Calculated properties

SevenNet-l3i5 (machine-learned potential) gives Cd5HgS3Se3 (P3m1) a formation energy of -0.55 eV per atom.

PET-MAD-S 1.6 (machine-learned potential) gives SiGe4C3 (I-42m, tetragonal) (+4.5% (100) biaxial strain, out-of-plane dimension fixed) an energy relative to the unstrained cell of 51.15 meV/atom and a mean in-plane stress, positive in tension of 11.87 GPa.

r2SCAN meta-GGA gives TlFeSe2 (C2/m) (-2% uniaxial strain along [010]) (remark: not the ground state; doubtful) a calculated band gap of 0.00 eV. Measurements on unstrained TlFeSe2 (C2/m) find a band gap of 0.68 eV (electrical conductivity vs temperature).

PET-OMat-S (machine-learned potential) gives LiBSe2 (I-42d, tetragonal) a shear modulus (Hill average) of 25.73 GPa, a Young's modulus (Hill average) of 66.43 GPa, an elastic constant C11 of 96.97 GPa, an elastic constant C12 of 25.41 GPa, an elastic constant C13 of 43.52 GPa and an elastic constant C33 of 62.09 GPa.

HSE06 hybrid DFT predicts that Na2LiCoH6 (P-3m1, trigonal) has a volume of 10.5 Å³ per atom.

SevenNet-l3i5 (machine-learned potential) predicts that Pd2NiSi4 (R-3m) has a volume of 14.9 Å³ per atom.

AM05 predicts that Pb4SbAsBr2 (I-4m2) has a volume of 31.9 Å³ per atom.

r2SCAN meta-GGA gives CuMn2InS4 (I-42m) (on the lattice of CuMn2InSe4) a largest spin moment on one atom of 4.458 μB.

GW (G0W0@PBE) gives Li2HgSiS3Se (Cm) a calculated band gap of 2.81 eV.

r2SCAN meta-GGA gives Cu2MnSiS3Se (Cm, monoclinic) (under 5 GPa) a calculated band gap of 1.00 eV.

HISS predicts that Bi3S4 (R-3m, rhombohedral) (+1.6% (0001) biaxial strain, out-of-plane dimension fixed) has a density of states within about 0.2 eV of the Fermi level of 0.290 states/eV per atom.

rMS-RPBEl gives SrPd2In (Pmma, orthorhombic) (+2% (001) biaxial strain, out-of-plane dimension fixed) a density of states within about 0.2 eV of the Fermi level of 0.410 states/eV per atom.

MS1 gives RbSnTe2 (I4/mcm, tetragonal) a density of states within about 0.2 eV of the Fermi level of 0.329 states/eV per atom.

DFT (PBEsol) gives Ti4AlGeC2 (P-6m2, hexagonal) a density of states within about 0.2 eV of the Fermi level of 0.383 states/eV per atom.

GW (G0W0@r2SCAN) gives CuFeBr2I2 (P1, triclinic) (+2% (001) biaxial strain, out-of-plane dimension fixed) a calculated band gap of 1.95 eV.

r2SCAN meta-GGA gives LiNbIrAl (P-42m) (-0.8% biaxial strain in the (100) plane) a volume of 14.6 Å³ per atom.

SCAN gives Pt5NiZn4 (P4/mmm, tetragonal) (remark: doubtful) a spin polarisation near the Fermi level of -31.13 %.

DFT-LDA predicts that Li2BaNb2O7 (I4/mmm, tetragonal) has a volume of 11.6 Å³ per atom.

HSE06 hybrid DFT gives Ca2PbO4 (I4/mmm, tetragonal) (keeping the Ca2ZrO4 lattice) a mean distance to the nearest neighbour of 2.092 Å and a mean distance from the Pb site to its 6 nearest neighbours of 2.066 Å.

rVV10 gives BaSrPb (P4/nmm, tetragonal) a volume of 44.1 Å³ per atom.

HSE06 hybrid DFT gives Ni8N (Fm-3m, cubic) (uniaxial strain ε = +0.5% along [001]) a net magnetic moment of 0.58 μB per atom.

DFT (PBEsol) gives Mg4SSe2Te (C222) (+0.8% uniaxial strain along [001]) a volume of 26.8 Å³ per atom.

WC gives CoAsS (P213) a calculated band gap of 0.89 eV. Measurements on CoAsS (cobaltite, Pca21) find a band gap of 0.75 eV (298 K).

HSE06+D3(BJ) gives Ti2Ta2Se7Te (Pm, monoclinic) a density of states within about 0.4 eV of the Fermi level of 0.318 states/eV per atom.

rev-vdW-DF2 gives SrBrCl (Cmmm, orthorhombic) a lowest optical phonon at the zone centre (negative if imaginary) of -26.23 cm⁻¹.

HSEsol predicts that SrEuAg2Cu2Ge4 (C222, orthorhombic) has a calculated band gap of 0.00 eV.

HSE06 hybrid DFT predicts that YScN2 (C2/m, monoclinic) (ε = -4.5% along [010], all other strain components zero) has a calculated band gap of 0.78 eV.

N12-SX gives SrMnIn3 (Pm-3m, cubic) a largest spin moment on one atom of 2.937 μB.

HSE06+D3 predicts that C2H3P (Cmc2_1, orthorhombic) (under 1.5 GPa) (remark: without LO-TO splitting) has a highest zone-center phonon frequency of 3083 cm⁻¹.

PBEsol+DMFT gives LaMn2Si2N (Cmmm, orthorhombic) (uniaxial strain ε = +0.5% along [100]) a calculated band gap of 0.00 eV.

DFT (PBEsol) predicts that Cu2ZnGeS4 (Aem2) has an energy relative to the I-4 order of 7.784 meV/atom.

DFT (PBEsol) gives FeCo2PdN (P4/mmm) a formation energy of -0.13 eV per atom.